Computed values

Formula & Symmetry & Functional & Minimum Γ-point optical phonon frequency using r2SCAN with a Hubbard U correction (imaginary modes negative) [cm^-1] & r2SCAN+U wavenumber of the highest optical mode at Γ excluding the non-analytical term [cm^-1] & Lowest vibrational frequency among modes that double the unit cell (r2SCAN with Hubbard U, negative for an unstable mode) [cm^-1] & Lowest phonon frequency ω$_{min}$ in r2SCAN+U (negative if imaginary, otherwise set to 0) [cm^-1] & Highest r2SCAN+U phonon frequency [cm^-1] \\
\hline
hexagonal SrNiO3 & P63/mmc & r2SCAN+U, harmonic & -46 & 679 & -68 & -68 & 690 \\